Calculated properties

| formula | symmetry | functional | remark | ΔEf [eV per atom] | measured |
|---|---|---|---|---|---|
| Sr2CaInC | P4/mmm | DFT-HSE06 | - | 0.2 | - |
| Hf2CAs | R3m, no. 160 | TPSS | - | -1.0 | - |
| Ti3VAl2N2 | P3m1, no. 156 | DFT-HSE06 | doubtful: it includes the strain energy of another functional's geometry | -1.2 | - |
| InGaAl2N3As | Pm, no. 6 | LAK | doubtful: it includes the strain energy of another functional's geometry | -0.4 | - |
| HfTi2C3 | P3m1, no. 156 | DFT-PBEsol | - | -0.2 | - |
| tetragonal barium titanate | - | WC | - | -3.5 | formation enthalpy -1647 kJ/mol (298 K) |
| AuInSTe | I2_12_12_1, no. 24 | DFT-PBEsol | - | -0.2 | - |
| YAgSe2 | P-3m1, no. 164 | PET-OMat-S+D3(BJ) (machine-learned potential) | - | -1.2 | - |